| formula | symmetry | method | result | expt. |
|---|---|---|---|---|
| Tl2PtBr2Cl2 | #25 | r2SCAN+rVV10 | hole mass (along a) 0.43 m_e; hole mass (along b) 0.74 m_e; hole mass (along c) 0.74 m_e | - |
| SnBiP (tin bismuth phosphide) | #12 | r2SCAN+rVV10 | field gradient Vzz (P) -4.60 ×10²¹ V/m²; field gradient's asymmetry (P) 0.90 | - |
| Pt8AuB5 (platinum gold boride) | #12 | r2SCAN | unscreened plasma energy of free electrons 3.97 eV; least unscreened plasma energy over polarisations 3.84 eV; lowest plasmon 19.78 eV; sunlight absorbed by an opaque piece 44 %; daylight through a 10 nm film 24 %; width of hyperbolic range 0.00 eV | - |
| K2TlI3 (potassium thallium iodide) | #71 | r2SCAN+rVV10 shifted to the HSE06 gap | refractive index at 589 nm (along a) 2.00; refractive index at 589 nm (along b) 2.06; refractive index at 589 nm (along c) 2.00 | - |
| Ca2Ni3IrAs4 | P-4m2 | r2SCAN | sizes of spin moments (with spin-orbit coupling, Ir) 0.18 μB; net spin moment (with spin-orbit coupling) 0.66 μB per formula unit | - |
| SrYbI4 (strontium ytterbium iodide) | #10 | r2SCAN+rVV10 | formation energy -1.83 eV per atom | - |
| MnIrAsO6 | #163 | r2SCAN+U | log moment slope with log volume 0.75; hydrostatic bulk modulus 115 GPa | - |
| Y2CuIn3 intermetallic | #156 | r2SCAN | elastic constant (C11) 134 GPa; elastic constant (C12) 55.9 GPa; elastic constant (C13) 36.8 GPa; elastic constant (C33) 105 GPa; elastic constant (C44) 57.1 GPa; elastic constant (C14) 7.0 GPa | - |
| YAgCl4 (yttrium silver chloride) | #10 | r2SCAN+rVV10 | mean Bader basin volume (Ag) 19.8 Å³; mean Bader basin volume (Y) 13.9 Å³; mean Bader basin volume (Cl) 30.8 Å³ | - |
| LaHfIr intermetallic | #129 | r2SCAN | elastic constant (C11) 151 GPa; elastic constant (C12) 76.8 GPa; elastic constant (C13) 81.4 GPa; elastic constant (C33) 140 GPa; elastic constant (C44) 7.4 GPa; elastic constant (C66) 35.1 GPa | - |
| BaPuO4 (barium plutonium oxide) | #57 | r2SCAN+U | mean Bader charge (Ba) 1.64 e; mean Bader charge (Pu) 2.69 e; mean Bader charge (O) -1.08 e | - |
| Chevrel LiMo6Se8 | - | r2SCAN | theoretical band gap 0.00 eV | band gap 0 eV (a metal, no gap) |
| Sc3RhAl2 | P4/mmm | r2SCAN | nearest neighbours (Sc–Rh) 2.80 Å; nearest neighbours (Sc–Al) 2.92 Å | - |
| Ba3Tm4O9 (barium thulium oxide) | #155 | r2SCAN | electron mass (in the ab plane) 1.5 m_e; electron mass (along c) 0.72 m_e | - |
| YRh3 intermetallic | #194 | r2SCAN | interband ε2 (0.5 eV) 105; interband ε2 (0.75 eV) 67; interband ε2 (1 eV) 50; interband ε2 (1.25 eV) 45; interband ε2 (1.5 eV) 42; interband ε2 (2 eV) 28 | - |
| Er3Pd20P6 (erbium palladium phosphide) | #225 | r2SCAN | field gradient Vzz (P) 0.66 ×10²¹ V/m²; field gradient's asymmetry (P) 0.00 | - |
| La2Te4SO14 | #2 | r2SCAN | distance to the next valence band 0.01 eV | - |
| La2Cu4Zn3In intermetallic | #115 | r2SCAN | electrons per atom (filled shells, La 5d) 2.5; band centre from the Fermi level (filled shells, La 5d) -2.20 eV; electrons per atom (filled shells, La 4f) 0.2; band centre from the Fermi level (filled shells, La 4f) -1.63 eV; electrons per atom (filled shells, Cu 3d) 9.7; band centre from the Fermi level (filled shells, Cu 3d) -3.14 eV | - |
| Mg4Ag2ZnGa2 intermetallic | #2 | r2SCAN | formation energy -0.10 eV per atom | - |
| LiBa2AlGe2 (lithium barium aluminum germanide) | #72 | r2SCAN | field gradient Vzz (Ge) -4.31 ×10²¹ V/m²; field gradient's asymmetry (Ge) 0.75; quadrupole coupling size (Ge) 20.4 MHz; highest NQR line (Ge) 3.25 MHz | - |
| Y2Pt4Ge3Sb | P-4m2 | r2SCAN | reflectance (450 nm) 40 %; reflectance (550 nm) 49 %; reflectance (633 nm) 50 %; reflectance (650 nm) 50 % | - |
| InSbTe2 | #123 | r2SCAN+rVV10 | theoretical band gap with spin-orbit coupling 0.00 eV | - |
| Ag3Sn2GeTe6 | #12 | r2SCAN+rVV10 | elastic constant (C11) 112 GPa; elastic constant (C12) 32.3 GPa; elastic constant (C13) 38.1 GPa; elastic constant (C22) 99.7 GPa; elastic constant (C23) 52.6 GPa; elastic constant (C33) 91.7 GPa | - |
| Sb2S3 | P21/m | r2SCAN with spin–orbit coupling | valence spin splitting 0.00 meV; valence spin splitting coefficient α 0.00 eV Å; conduction spin splitting 0.00 meV; conduction spin splitting coefficient α 0.00 eV Å | - |
| ZrAg2Zn3 intermetallic | #123 | r2SCAN | states at the Fermi level per eV per atom of its element (Zr 4d) 1.20; states at the Fermi level per eV per atom of its element (Ag 4d) 0.036; states at the Fermi level per eV per atom of its element (Zn 3d) 0.009 | - |
| Tl2MnTe3O12 | #166 | r2SCAN | nearest neighbours (Mn–O) 1.88 Å; nearest neighbours (Te–O) 1.88 Å; nearest neighbours (Tl–O) 2.98 Å | - |
| Zr3Pd7 intermetallic | #12 | r2SCAN | absorption of a small sphere in water (400 to 700 nm) 9.3 μm²/μm³; absorption of a small sphere in water (700 to 1350 nm) 4.3 μm²/μm³ | - |
| ScHfCuZn intermetallic | #216 | r2SCAN | magnetisation 0.14 T; spin polarisation at Fermi level 36 % | - |
| Ba2Pt5B4 (barium platinum boride) | #12 | r2SCAN | electrons per atom (filled shells, Ba 5p) 6.0; band centre from the Fermi level (filled shells, Ba 5p) -13.38 eV; electrons per atom (filled shells, Pt 5d) 8.9; band centre from the Fermi level (filled shells, Pt 5d) -3.57 eV; electrons per atom (filled shells, B 2p) 2.7; band centre from the Fermi level (filled shells, B 2p) -4.74 eV | - |
| Sr2NiRh3Ga4 | P-4m2 | r2SCAN | nearest neighbours (Ni–Ga) 2.47 Å; nearest neighbours (Rh–Ga) 2.47 Å; nearest neighbours (Sr–Ga) 3.27 Å | - |
| SrHfSi2O7 | #14 | r2SCAN | electron density of states mass 0.48 m_e; effective density of conduction states at 300 K 8.4e+18 per cm³; distance to the next conduction band 0.37 eV; hole mass 4.7 m_e; hole density of states mass 5.7 m_e; effective density of valence states at 300 K 3.4e+20 per cm³ | - |
| Zr2IrGa3 intermetallic | #8 | r2SCAN | interband ε2 (3 eV) 17; interband ε2 (5 eV) 10 | - |